Calculated properties

crystal, symmetry, case, theory, result
4Hb-TaS₂, -, "Pt_Ta (site 1 of 2), site fraction 1/12", r²SCAN+D3(BJ), ΔE_sub 3.06 eV
PtNiCu3, Imm2, "(110) surface, 8.4 Å film", r²SCAN, γ_surf 1.61 J/m²
Cs3F2Cl, P-3m1, "(11-20) surface, 11.0 Å film", DFT-LDA, VBM depth below vacuum 5.31 eV
L10 AlTi, -, "Mo_Al, site fraction 1/16", HSE, ΔE_sub 0.87 eV